TASK predicts that W on Hf's site near the interface of amorphous HfO2 on monolayer WS2 (2.2 Å into the amorphous HfO2 from interface 1, at a site bonded to 7 O) (remark: one site in one model; one charge is only metastable; the defect moves or rebonds away from this site; not converged with the cell's size; its depth differs with its charge; the same calculation in HSE06 missed its lab check) has a transition level above valence band of monolayer WS2 (+1/0) of 1.82 eV and a transition level above valence band of monolayer WS2 (+1/-1) of 1.80 eV.